Simulation summary

When the reaction O-H* + Ru(EtCp)2 → O-Ru(EtCp)* + EtCpH (Ru(EtCp)2 = bis(ethylcyclopentadienyl)ruthenium) at a full inhibitor layer of butyltrihydroxysilane (bound by Si(nBu)(OH)3 → SiC4H11O3* + H*; 2.8 per nm²), less one molecule per cell, on methylated amorphous SiO2 (a model of SiOCH), with 2.8 Si-CH3 and 1.4 OH per nm² (1.45 nm² cell) is calculated with r2SCAN+rVV10 (remark: one patch of a glass that a learned potential made; the slab may have a lower form), the Bader net atomic charge of the reacting O at the saddle point is -1.45 e, the Bader net atomic charge of the reacting H at the saddle point is 0.47 e, the Bader net atomic charge of the reacting Ru at the saddle point is 0.87 e and the Bader net atomic charge of the reacting C at the saddle point is -0.20 e.